Calculated properties

According to r²SCAN+rVV10, a loss peak (mostly the N-H stretch of weakly hydrogen-bonded NH bonded to two Si) in the infrared difference spectrum (after less before, reacting groups only, field normal to the surface, 20 cm-1 line width) of the step N-H* + Hf(OMe)4 → N-Hf(OMe)3* + MeOH on β-Si3N4(0001) (NH2: 6.0 nm⁻², NH: 6.0 nm⁻²) (1.5 nm² cell) (remark: not checked against measurements; the product may have lower forms) has an equivalent single-line IR intensity of the bleach (peak-height basis, per cell) of 25 km/mol.
At the RPBE on r²SCAN+rVV10 geometries level, Re adatom on free-standing graphene with a H-passivated six-atom pore (one ring missing), one H on each of the 6 rim atoms (remark: the same calculation in r2SCAN+rVV10 missed its lab check) shows a transition-state energy for passing through the sheet, relative to an adatom on the pristine sheet of 0.02 eV.
At the hybrid DFT (HSE06) level, vanadium (V, which isn't a vacancy) on In's site in bixbyite In2O3 (space group Ia-3) (in its lowest form at each charge) (remark: not checked against measurements) shows an ε(+1/0) − Ev of 2.32 eV, a pressure coefficient of ε(+1/0) − EV of 11 meV/GPa and a pressure dependence of the (+1/0) level depth below EC, d(EC − ET)/dP of 26 meV/GPa.
According to transition-state theory on rev-vdW-DF2//r²SCAN+rVV10, trichloro(cyclopentadienyl)hafnium adsorbed on a full inhibitor layer of aniline (bound by aniline → C6H6N* + ½ H2; 2.0 per nm²) on bare W(110) (1.48 nm² cell, gas at 10 Pa) (remark: not checked against measurements; the adsorbed precursor has a lower state, perhaps behind a barrier; with estimated vibrations) has a common logarithm of the fraction of sites occupied by the intact molecule at equilibrium at 250 °C, disregarding reactions of -7.3.
According to DFT (r2SCAN), the H-Al pair (H_{i}–Al_{Hf}) in monoclinic HfO2 (charge -2, atom: Al with 6 O at 1.84 to 2.23 Å, part of the defect) has a net Bader charge on Al in the ground state of 2.52 e.
At the LAK level, Ti on Hf's site in a stack of amorphous HfO2 and amorphous SiO2 between TiN(001) electrodes with 1.7 more O per nm² (2.1 Å from the electrode's outer plane at interface 1 (with the amorphous HfO2), at a site bonded to 1 N + 6 O, 8.6×10¹³ per cm²) (remark: one site in one model; includes a wider rearrangement of the stack; only its sign was checked against measurements) shows a change in electron barrier height, ΔΦB,n (positive = higher EWF) of -0.02 eV.
According to harmonic transition-state theory on optB88-vdW//rev-vdW-DF2, the reaction Co(acac)* + H* → Co* + Hacac* on Al/Co-terminated CoAl(110) (Hacac: acetylacetone (enol), acac: acetylacetonate) (remark: the same calculation in rev-vdW-DF2 missed its lab check on barriers; the program warned about an electronic state; only an estimate, as no saddle converged) has a log10(kf/s⁻¹) at 200 °C, per site at unit coverages of -11.2, a log10(kf/s⁻¹) at 300 °C, per site at unit coverages of -6.7, a log10(kf/s⁻¹) at 400 °C, per site at unit coverages of -3.5 and a 300 °C reverse rate constant per site at unit coverages, log10(k/s⁻¹) of 4.5.
At the transition-state theory on r²SCAN+rVV10 level, the reaction O-H* + Ru(tmm)(CO)3 → O-Ru(CO)3(tmm·H)* (Ru(tmm)(CO)3 = tricarbonyl(trimethylenemethane)ruthenium) at a full inhibitor layer of butanoic acid (bound by nPrCOOH + OH* → C4H7O2* + H2O; 0.7 per nm²) on methylated amorphous SiO2 with 2.8 Si-CH3/nm² and 1.4 OH/nm² (model of SiOCH) (1.45 nm² cell, gas at 10 Pa) (remark: not checked against measurements; one patch of a glass that a learned potential made; the product can fall back, so it assumes a further step that takes 1 s; the slab may have a lower form; with estimated vibrations) shows a log10 of the net rate per site in s⁻¹ at 150 °C, ignoring competing reactions of -27.9, a log10 of the net rate per site in s⁻¹ at 250 °C, ignoring competing reactions of -25.2 and a log10 of the net rate per site in s⁻¹ at 350 °C, ignoring competing reactions of -23.4.
According to a collision-limit estimate on CCSD(T)//PBE0-D3(BJ), the gas-phase reaction GeMe2(OMe)2 → GeMe(OMe)2 + Me (remark: not checked against measurements) has a log10(k∞,max/s⁻¹) at 200 °C of -19.1, a log10(k∞,max/s⁻¹) at 300 °C of -12.4 and a log10(k∞,max/s⁻¹) at 400 °C of -7.8.
At the optB88-vdW//rev-vdW-DF2 level, the reaction SiH2Br* → SiHBr* + H* on Si-terminated tetragonal WSi2(112) (remark: not checked against measurements; the surface itself rearranges) shows a ΔE of reaction with adsorbates at infinite separation of -0.34 eV.
At the r²SCAN + Boltzmann transport with a constant mean free path level, SrCu2As2 (space group I4/mmm, #139) (r2SCAN structure) (remark: not checked against measurements) shows an orbital magnetoresistance with the field perpendicular to the current (three-axis average, field × mean free path = 100 T nm) of 1.0 %, an orbital magnetoresistance with the field perpendicular to the current (three-axis average, field × mean free path = 1000 T nm) of 30 %, a three-axis-averaged longitudinal orbital magnetoresistance at Bλ = 100 T·nm of 0.30 % and a three-axis-averaged longitudinal orbital magnetoresistance at Bλ = 1000 T·nm of 7.8 %.
According to PBE0-D3(BJ)//ωB97X-D3(BJ), the reactant complex of the gas-phase protolysis MoOCl4 + HN(CH3)2 → MoO(N(CH3)2)Cl3 + HCl (singlet) (remark: not checked against measurements) has a ΔH(298 K) relative to separated reactants of -91.3 kJ/mol.